Sn3PbSeS3 (P4/mmm)
functional: PBE
formation energy: -0.4 eV/atom

Hf1 O8 Si2 Ti1 (Imm2, #44)
functional: PBEsol
formation energy: -3.0 eV/atom

HfZr3N4 (Pm-3m)
functional: SevenNet-l3i5 (machine-learned potential)
formation energy: -1.7 eV/atom

ordered In₀.₅Ga₀.₅Se, isolated sheet
functional: PBEsol
formation energy: -0.5 eV/atom

Al3InGa2As6 (P1)
functional: PET-OMat-S+D3(BJ) (machine-learned potential)
formation energy: -0.3 eV/atom

Al1 Br2 N2 Nb1 (Pm, #6)
functional: PBE+D3(BJ)
formation energy: -0.9 eV/atom

Cd4 Mg1 S6 Zn1 (Pm, #6)
functional: BLYP
remark: doubtful: it includes the strain energy of another functional's geometry
formation energy: -0.9 eV/atom

IrCu (R-3m)
functional: r²SCAN
formation energy: 0.1 eV/atom

YScAl4N6 (Cm)
functional: PBE
formation energy: -1.4 eV/atom

CrSiTe3 (R-3)
functional: rVV10
formation energy: -0.1 eV/atom

O5 Ta1 V1 (P2₁/m, #11), isolated sheet, 1 layer
functional: PBEsol
remark: doubtful: it includes the strain energy of another functional's geometry
formation energy: -2.6 eV/atom

Si4 Ti1 W1 (Amm2, #38)
functional: PBEsol
formation energy: -0.3 eV/atom

Al1 As3 Ga1 In2 P1 (Pm, #6)
functional: PBEsol
formation energy: -0.3 eV/atom

In2 Sc2 Se3 Te3 (Imm2, #44)
functional: PET-OMat-S (machine-learned potential)
formation energy: -0.8 eV/atom

ordered In₁.₅Ga₀.₅O₃ (R3, #146)
functional: PBE+D3(BJ)
remark: doubtful: it includes the strain energy of another functional's geometry
formation energy: -1.7 eV/atom

MgMn6Ga3As3 (P-6m2)
functional: PET-OMat-S (machine-learned potential)
formation energy: -0.2 eV/atom

Bi1 Ge2 Sc3 Se4 Te4 (Pmm2, #25)
functional: PBE
formation energy: -0.8 eV/atom

BiSb3Se2Te4 (Pm), sheet, 1 layer
functional: r²SCAN+D3(BJ)
remark: doubtful: it includes the strain energy of another functional's geometry
formation energy: -0.1 eV/atom

Mg1 O6 V2 (C2/m, #12)
functional: PBE
remark: doubtful: it includes the strain energy of another functional's geometry
formation energy: -2.4 eV/atom
lab value: formation enthalpy -526.19 kcal/mol, or -2.5353 eV/atom (298 K)

Ge1 Pd2 Pt2 Si3 (Pm, #6)
functional: LAK
remark: doubtful: it includes the strain energy of another functional's geometry
formation energy: -0.4 eV/atom

ordered W₀.₅Mo₀.₅Se₂ (C2/m, #12), isolated sheet, 1 layer
functional: PBE+D3(BJ)
formation energy: -0.5 eV/atom

Mg1 O6 Si2 Zn1 (R3, #146)
functional: PBE+D3(BJ)
remark: doubtful: it includes the strain energy of another functional's geometry
formation energy: -2.5 eV/atom

InBiSc2Te6 (Pm)
functional: r²SCAN+rVV10
remark: doubtful: it includes the strain energy of another functional's geometry
formation energy: -0.8 eV/atom

wurtzite AlP (P6₃mc, #186)
functional: r²SCAN
remark: doubtful: it includes the strain energy of another functional's geometry
formation energy: -0.8 eV/atom
lab value: AlP (sphalerite, F-43m): formation enthalpy -166.6 kJ/mol, or -0.8633 eV/atom